[DFT (r2SCAN)] Cs3B6H12S4Br [P63mc]: c_V(298 K) = 0.485 J g⁻¹ K⁻¹
[DFT (r2SCAN)] BaSnTeO6 [P-31c], at 600 K: third-order anharmonic force in classically sampled thermal configurations as a percent of the harmonic force = 18, % of heat-carrying phonon scattering from 4ph processes = 11, coherence contribution to lattice thermal conductivity in percent = 10
[r2SCAN+rVV10] Cu2MnSiTe4 [I-42m]: ω_max = 356 cm⁻¹, highest Γ-point LO phonon wavenumber = 356 cm⁻¹, average phonon frequency = 148 cm⁻¹, Debye temperature from the mean lattice vibrational frequency = 284 K, max. phononic bandgap width = 127 cm⁻¹, ZPE = 27.5 meV per atom
[HSE06 + SOC] Ga2TeSe4 [I4/m], electron transport: maximum PF/τ at 300 K with a Seebeck coefficient of at least 100 μV/K in magnitude = 14 ×10¹⁰ W/(m K² s)
[HSE06 + SOC] PbTi2O6 [C2/m], electron transport: thermopower at 900 K for a doping level of 1e+18 cm⁻³ = -632 μV K⁻¹, thermopower at 900 K for a doping level of 1e+19 cm⁻³ = -435 μV K⁻¹, thermopower at 900 K for a doping level of 1e+20 cm⁻³ = -248 μV K⁻¹, thermopower at 900 K for a doping level of 1e+21 cm⁻³ = -95 μV K⁻¹
[r2SCAN+rVV10] Y2TeS2 [Immm]: average on-site force constant of Y = 129 N/m, average on-site force constant of Te = 84 N/m, average on-site force constant of S = 113 N/m
[r2SCAN and r2SCAN+rVV10] BaPdTe [I41md]: static dielectric constant = 16.6
[DFT (r2SCAN)] spinel zinc aluminum selenide: one-dimensional r.m.s. amplitude of vibration of zinc atoms at 0 K = 0.047 Å, one-dimensional r.m.s. amplitude of vibration of aluminum atoms at 0 K = 0.054 Å, one-dimensional r.m.s. amplitude of vibration of selenium atoms at 0 K = 0.040 Å